Calculated properties

Crystal & Symmetry & Case & Functional & Remark & Result \\
\hline
SrLa$_{2}$S$_{2}$H$_{4}$ & I4/mmm, #139 & - & PBEsol+D3(BJ)+SOC & without LO-TO splitting & highest phonon wavenumber at q = 0 (without LO–TO splitting) 1057 cm-1 \\
AgNa₂AsTe₄ & No. 82 & - & DFT (r2SCAN) & - & formation enthalpy -0.39 eV/atom \\
Sr$_{2}$MgPbS$_{4}$ & P2/m, #10 & - & DFT-PBEsol & - & static ε$_{r}$ 20.9 \\
CaAu2In & Fm-3m & - & PET-OMAD-S (machine-learned potential) & - & minimum optical phonon frequency ω$_{min}$ at the Γ point (imaginary modes negative) 53.74 cm-1 \\
HfPd$_{6}$In & P4/mmm, #123 & - & hybrid DFT (HSE06) & - & formation enthalpy -0.88 eV/atom \\
Mg$_{3}$SSe$_{2}$ & Immm, #71 & (001) plane strained biaxially by -2% & DFT (r2SCAN) & - & longest Se bond length in the first coordination shell 2.743 Å; out-of-plane strain normal to (001) 1.144 % \\
TiBaN₂ & No. 129 & - & PET-OMAD-S (machine-learned potential) & - & mean atomic volume 15.6 Å^3/atom \\
Au$_{2}$ZnSnSe$_{3}$S & Cm, #8 & - & DFT-PBEsol & - & mean atomic volume 24.4 Å^3/atom \\
Ba3SnS4 & Pmm2 & at 2 GPa & DFT (r2SCAN) & without LO-TO splitting & highest phonon wavenumber at q = 0 (without LO–TO splitting) 262 cm-1 \\
ordered Si$_{2.5}$Ge$_{0.5}$P$_{4}$ & R$\bar{3}$m, #166 & - & r2SCAN+rVV10 & - & mean atomic volume 17.3 Å^3/atom \\
SrO$_{2}$ & I4/mmm, #139 & - & DFT (r2SCAN) & - & relative permittivity ε$_{r}$ (electronic contribution, averaged over directions) 3.102; zero-frequency electronic refractive index (directional average) 1.761; birefringence Δn (n$_{e}$ − n$_{o}$) 0.082 \\
Sn$_{5}$GeSi$_{4}$C$_{2}$ & Cm, #8 & - & DFT-PBEsol & - & mean atomic volume 21.5 Å^3/atom \\
Mg$_{3}$Ta$_{2}$O$_{8}$ & R$\bar{3}$m, #166 & - & DFT (r2SCAN) & - & static ε$_{r}$ 7.8 \\
Ga4Al3N7 & R3m & - & DFT-PBEsol & - & mean atomic volume 8.9 Å^3/atom \\
GeSnO4 & P21/c & - & r2SCAN+D3(BJ)-ATM & - & mean atomic volume 10.6 Å^3/atom \\
Mg$_{4}$SiGeO$_{8}$ & I$\bar{4}$, #82 & - & DFT-PBEsol & - & mean atomic volume 11.6 Å^3/atom \\
WRu$_{2}$Zn & P4/mmm, #123 & - & PET-OMat-S (machine-learned potential) & - & formation enthalpy -0.08 eV/atom \\
CsYSe$_{2}$ & R3m, #160 & with the lattice vectors of CsScSe$_{2}$ & DSH & - & computed energy gap 3.01 eV \\
ScKTe$_{2}$ & P$\bar{3}$m1, #164 & - & hybrid DFT (HSE06) & - & computed energy gap 1.67 eV \\
BaPt$_{2}$As & I$\bar{4}$2d, #122 & at 0.5 GPa & hybrid DFT (HSE06) & - & computed energy gap 0.00 eV \\
tI16-B$_{2}$CO & - & at 10 GPa & DFT-PBEsol & - & minimum optical phonon frequency ω$_{min}$ at the Γ point (imaginary modes negative) 451.5 cm-1; relative permittivity ε$_{r}$ (electronic contribution, averaged over directions) 5.105; zero-frequency electronic refractive index (directional average) 2.260; birefringence Δn (n$_{e}$ − n$_{o}$) 0.019 \\
SnGe3Te4 & P3m1 & - & r2SCAN+rVV10 & without LO-TO splitting & highest phonon wavenumber at q = 0 (without LO–TO splitting) 206 cm-1 \\
RhAl$_{3}$S$_{6}$ & R$\bar{3}$, #148 & under uniaxial strain of +0.8% in the [0001] direction & DD-RSH-CAM & - & computed energy gap 2.08 eV \\
Ir$_{2}$PtZn$_{4}$ & Cmmm, #65 & - & r2SCAN+SOC & - & formation enthalpy -0.31 eV/atom \\